Mg₂VB₆ in R3̄m by r2SCAN → calculated density 3.37 g/cm3, energy above the convex hull of competing phases 57 meV atom⁻¹, cohesive energy 5.36 eV per atom, N(EF) 0.15 per eV per atom
K₃Ag₃BiSb in R3m by r2SCAN → calculated density 5.07 g/cm3, energy above the convex hull of competing phases 1 meV atom⁻¹, cohesive energy 2.38 eV per atom
ZrNbSi in Pnma by r2SCAN → calculated density 6.50 g/cm3, energy above the convex hull of competing phases -51 meV atom⁻¹, cohesive energy 6.41 eV per atom, N(EF) 0.56 per eV per atom
HfSe₂ in P4₂/mnm by r2SCAN → calculated density 7.16 g/cm3, energy above the convex hull of competing phases 153 meV atom⁻¹, cohesive energy 5.21 eV per atom; vs experiment: HfSe2 (P-3m1): density 7.46 g/cm³
K2HgSnTe4 in I-42m by r2SCAN+rVV10 → calculated density 5.58 g/cm3, cohesive energy 2.70 eV per atom
La2OS2 in P21/c by r2SCAN → calculated density 5.22 g/cm3, energy above the convex hull of competing phases -2 meV atom⁻¹, cohesive energy 6.32 eV per atom
MgAl₂S₄ in P3m1, NM calculation by r2SCAN → calculated density 2.41 g/cm3, cohesive energy 4.31 eV per atom
AgTaCl₇ in P1̄ by r2SCAN → calculated density 3.42 g/cm3, energy above the convex hull of competing phases 10 meV atom⁻¹, cohesive energy 3.44 eV per atom